r2SCAN+rVV10 gives TiTeSe4 (space group C2/m) a titanium 3d occupation number per atom of 2.6, an occupied Ti 3d band centre relative to the VBM of -2.99 eV, a tellurium 5s occupation number per atom of 1.9, an occupied Te 5s band centre relative to the VBM of -12.24 eV, a tellurium 5p occupation number per atom of 3.2 and a selenium 4p occupation number per atom of 4.5.
r²SCAN gives InGaS₃ (space group P6₁, hexagonal) a sulfur 3p occupation number per atom of 4.6 and an occupied S 3p band centre relative to the VBM of -1.95 eV.
r2SCAN+U gives TlCr2SnO8 (space group C2/m) a tin 5s occupation number per atom of 0.6, an occupied Sn 5s band center relative to the Fermi level of -8.83 eV, a tin 5p occupation number per atom of 0.8, an occupied Sn 5p band center relative to the Fermi level of -6.61 eV, an oxygen 2p occupation number per atom of 4.7 and an occupied O 2p band center relative to the Fermi level of -4.52 eV.
r²SCAN gives La₂Ni₄Sn₃Ge (space group P-4m2, tetragonal) a tin 5s occupation number per atom of 1.4, an occupied Sn 5s band center relative to the Fermi level of -7.71 eV, a tin 5p occupation number per atom of 2.9, an occupied Sn 5p band center relative to the Fermi level of -2.81 eV, a germanium 4s occupation number per atom of 1.5 and an occupied Ge 4s band center relative to the Fermi level of -8.65 eV.
r2SCAN+U predicts that MgV₄O₁₀ (space group Pm, monoclinic) has a vanadium 3d occupation number per atom of 2.9, an occupied V 3d band centre relative to the VBM of -4.43 eV, an oxygen 2p occupation number per atom of 4.8 and an occupied O 2p band centre relative to the VBM of -4.06 eV.
r²SCAN gives LaPdGeSi (space group Cmcm, orthorhombic) a lanthanum 5d occupation number per atom of 2.2, an occupied La 5d band center relative to the Fermi level of -2.52 eV, a lanthanum 4f occupation number per atom of 0.2, an occupied La 4f band center relative to the Fermi level of -1.77 eV, a palladium 4d occupation number per atom of 9.2 and an occupied Pd 4d band center relative to the Fermi level of -4.24 eV.
r²SCAN predicts that TiPdPtGa (space group F-43m, cubic) has a titanium 3d occupation number per atom of 2.7, an occupied Ti 3d band center relative to the Fermi level of -2.74 eV, a palladium 4d occupation number per atom of 9.3, an occupied Pd 4d band center relative to the Fermi level of -3.74 eV, a platinum 5d occupation number per atom of 8.9 and an occupied Pt 5d band center relative to the Fermi level of -4.18 eV.
r²SCAN gives Na₂SrSnS₄ (space group R3c, rhombohedral) a tin 5s occupation number per atom of 1.1, an occupied Sn 5s band centre relative to the VBM of -7.87 eV, a tin 5p occupation number per atom of 2.1, a sulfur 3p occupation number per atom of 5.0 and an occupied S 3p band centre relative to the VBM of -1.35 eV.
r²SCAN gives La₈Zn₂Sn (space group C2/m, monoclinic) a lanthanum 5d occupation number per atom of 2.4, an occupied La 5d band center relative to the Fermi level of -1.15 eV, a lanthanum 4f occupation number per atom of 0.1, an occupied La 4f band center relative to the Fermi level of -0.79 eV, a zinc 3d occupation number per atom of 9.9 and an occupied Zn 3d band center relative to the Fermi level of -7.18 eV.
r²SCAN gives Ca3In2Ga4 (space group C2/m) a gallium 4p occupation number per atom of 2.6 and an occupied Ga 4p band center relative to the Fermi level of -2.62 eV.
r2SCAN+rVV10 gives MgCdSeS (space group P3m1) a cadmium 4d occupation number per atom of 10, an occupied Cd 4d band centre relative to the VBM of -7.76 eV, a selenium 4p occupation number per atom of 5.3, an occupied Se 4p band centre relative to the VBM of -1.92 eV, a sulfur 3p occupation number per atom of 5.4 and an occupied S 3p band centre relative to the VBM of -2.46 eV.
r²SCAN gives Au₆Sn₂Ge (space group C2/m, monoclinic) a germanium 4s occupation number per atom of 1.7, an occupied Ge 4s band center relative to the Fermi level of -8.68 eV, a germanium 4p occupation number per atom of 2.8 and an occupied Ge 4p band center relative to the Fermi level of -4.26 eV.
r²SCAN gives alpha-tungsten trioxide (space group P4/nmm, tetragonal) a tungsten 5d occupation number per atom of 3.0, an occupied W 5d band centre relative to the VBM of -4.73 eV, an oxygen 2p occupation number per atom of 4.8 and an occupied O 2p band centre relative to the VBM of -3.04 eV.
r2SCAN+rVV10 gives C₁₈H₄₈GeSi₄ (space group R3, rhombohedral) a germanium 4s occupation number per atom of 1.1, an occupied Ge 4s band centre relative to the VBM of -7.17 eV, a germanium 4p occupation number per atom of 2.2, a silicon 3p occupation number per atom of 2.3, a carbon 2p occupation number per atom of 3.5 and an occupied C 2p band centre relative to the VBM of -3.93 eV.
r2SCAN+rVV10 predicts that RhSiTe₃ (space group R-3, rhombohedral) has a rhodium 4d occupation number per atom of 8.3, an occupied Rh 4d band centre relative to the VBM of -2.52 eV, a silicon 3p occupation number per atom of 2.6, a tellurium 5s occupation number per atom of 1.8, an occupied Te 5s band centre relative to the VBM of -11.34 eV and a tellurium 5p occupation number per atom of 4.1.
r²SCAN predicts that ScPdAs (space group Pnma, orthorhombic) has an arsenic 4p occupation number per atom of 4.0 and an occupied As 4p band center relative to the Fermi level of -4.18 eV.